Computed values

## tetragonal Nb₄N₅ in I4/m, +0.8% biaxial strain in the (001) plane
r²SCAN results
remark: without LO-TO splitting
highest-frequency Γ mode without LO–TO splitting: 636 cm^-1

## AuCuIn2Te4 in I-42m
PET-OMat-S (machine-learned potential) results
remark: without LO-TO splitting
highest-frequency Γ mode without LO–TO splitting: 162 cm^-1

## orthorhombic ordered Ta₀.₅Nb₀.₅P in Pmm2
HSE12s results
remark: without LO-TO splitting
highest-frequency Γ mode without LO–TO splitting: 414 cm^-1

## trigonal GaAlNP in P3m1, +4.5% uniaxial strain along [0001]
GGA-PBEsol results
remark: without LO-TO splitting
highest-frequency Γ mode without LO–TO splitting: 604 cm^-1